Computed values

1. a C dangling bond (backed by three Si) near the interface of SiO2 on the polar faces of 4H-SiC (model 3), 0.9 Å into the 4H-SiC from interface 2, the C face, (000-1), of 4H-SiC against SiO2: HSE06 (remark: one site in one model) spin-only total magnetic moment of the supercell, charge state 0 1 μ_B, length of the shortest bond formed by the C atom, with Si, charge state 0 1.846 Å, partial charge of the carbon atom from intrinsic atomic orbitals, charge state 0 -0.82 e, maximum Hirshfeld spin moment on a single atom (C), charge state 0 0.61 μ_B
2. bare CoSi2(111) slab whose topmost trilayer is Si–Co–Si, O atom (bonded to C, and to Si of the surface; accepting an H bond from O) of intact adsorbed hexafluoroacetylacetone (enol), coverage 0.91 per nm²: r²SCAN ΔSCF on r²SCAN+rVV10 geometries (remark: its lab check passed, but had no case like this) O 1s core-level binding energy relative to EF (calibrated against one experimental peak) 531.43 eV
3. interstitial N2 molecule in a-InGaZnO of composition In:Ga:Zn = 2:1:2, at a site beside a void where it rests at charge 0 as an N2 molecule, with N bonded to no metal, and N bonded to no metal, Fermi level at the conduction band minimum, against N2 gas: DD-PBE0 (remark: a learned potential made the glass; not checked against measurements; without dispersion; one site in one model) E^f (q = 0) 1.20 eV
4. hydroxylated MgO(111), with 13.1 bridging OH per nm², band of the O-H stretch of weakly hydrogen-bonded OH bonded to three Mg (one mode per cell) at the reacting site after the step O-H* + MoO2Cl2 → O-MoO2Cl* + HCl, 0.9 nm² cell: r²SCAN+rVV10 (remark: the product may have lower forms) mean bond length ⟨r⟩ of the stretching bonds 0.961 Å, longitudinal Cartesian force constant between the bonded atoms 49.3 eV/Å², H-bond length d(H···Cl) 2.41 Å
5. rhombohedral TiCl2 (R3m): optB88-vdW//rev-vdW-DF2 (remark: not checked against measurements) formation enthalpy -1.8 eV/atom [lab value: TiCl2 (P-3m1): formation enthalpy = -515.5 kJ/mol, or -1.781 eV/atom (298.15 K)]
6. P replacing Al at the Σ5 (310) symmetric tilt boundary about [001] in the θ phase CuAl2, one solute atom per 0.91 nm²: r2SCAN (remark: not checked against measurements) solute-induced change in the work of separation per solute atom in the Rice-Wang model, solute staying where cleavage leaves it (negative = embrittling) -0.26 eV, change in the Griffith work of interfacial separation due to the solute (solute left at the site where cleavage finds it) -0.05 J m⁻², segregation energy at the free surface without solute redistribution after cleavage, zero at a substitutional site in bulk CuAl2 (negative = segregates) -0.76 eV
7. krypton–rhenium neutral-atom pair in isolation, lowest electronic state found, positive if the Re end is positive: scalar-relativistic r²SCAN dipole moment at a separation of 0.8 Å -1.84 D, dipole moment at a separation of 0.9 Å -1.06 D, dipole moment at a separation of 1 Å -1.47 D, dipole moment at a separation of 1.1 Å -1.12 D, dipole moment at a separation of 1.2 Å -0.72 D, dipole moment at a separation of 1.3 Å -0.56 D
8. amorphous In-Ga-Zn oxide (In:Ga:Zn = 1:1:2), O atom (bonded to 1 In, 1 Ga and 1 Zn; to 1 In, 1 Ga and 2 Zn without the defect; 1.88 Å from the defect) at interstitial H (charge -1; as a hydroxyl; nearest metals In at 2.5 Å, In at 2.6 Å, In at 2.8 Å, Zn at 2.8 Å and Ga at 3.0 Å): HSE06 on r²SCAN geometries (remark: such values missed their lab check; a learned potential made the glass; metals trap two of the electrons, and in HSE06 such forms are almost never as stable as charge +1; includes a lasting rearrangement of the glass) ¹⁷O C_Q 3.72 MHz